| Formula | Space group | Case | Theory | Remark | Result |
|---|---|---|---|---|---|
| Zr2ZnN | No. 166 | - | GGA-PBEsol | - | density of states within about 0.4 eV of the Fermi level 0.498 states/eV per atom |
| LiAlCu6 | P4/mmm | - | r²SCAN | - | density of states within about 0.4 eV of the Fermi level 0.281 states/eV per atom; energy of mixing from LiCu3 and AlCu3 in the Pm-3m structure -15.62 meV/atom |
| TaCo3 | No. 139 | - | HSE | - | density of states within about 0.4 eV of the Fermi level 0.463 states/eV per atom |
| Ta2NbWS8 | No. 156 | substitutional chlorine on the sulfur site (site 4 of 8), 1 in 32 | GAM | doubtful: the cells may differ in a second way, such as a distortion that only some of them made, so their differences needn't come from the stated change | density of states within about 0.4 eV of the Fermi level 0.447 states/eV per atom |
| Ta2W3S5Se5 | No. 8 | neutral sulfur antisite on the selenium site (site 1 of 5), 30-atom cell | HLE17 | - | density of states within about 0.4 eV of the Fermi level 0.267 states/eV per atom |
| Ti3Se5 | P-1 | I substituting for Se (site 3 of 5), 1 in 20 | r²SCAN+SOC | - | density of states within about 0.4 eV of the Fermi level 0.631 states/eV per atom |
| YScPt2 | No. 225 | substitutional manganese on the scandium site, 1 in 8 | SCAN+rVV10 | - | density of states within about 0.4 eV of the Fermi level 0.497 states/eV per atom; spin polarisation near the Fermi level -1.04 %; net spin moment of the cell 4.695 μB; largest spin moment on one atom 4.368 μB |
| MoW2O8 | No. 38 | substitutional nitrogen on the oxygen site (site 2 of 6), 6.25% N | GGA-PBEsol | - | density of states within about 0.4 eV of the Fermi level 0.204 states/eV per atom |
| HfTa3Mn8 | No. 156 | - | GGA-PBEsol | - | density of states within about 0.4 eV of the Fermi level 1.377 states/eV per atom; spin polarisation near the Fermi level 1.79 %; largest spin moment on one atom 0.500 μB |
| V6RhPt | No. 200 | substitutional iridium on the rhodium site, 1 in 4 | r²SCAN | - | density of states within about 0.4 eV of the Fermi level 1.022 states/eV per atom |
| VPd3Au12 | No. 123 | neutral palladium antisite on the gold site (site 2 of 5), 32-atom cell | GGA-PBEsol | doubtful: the average over energy may be far from the value at the Fermi level itself, and can even change the other way | density of states within about 0.4 eV of the Fermi level 0.566 states/eV per atom |
| 4H-Ag | P63/mmc | - | AM05 | - | density of states within about 0.4 eV of the Fermi level 0.286 states/eV per atom |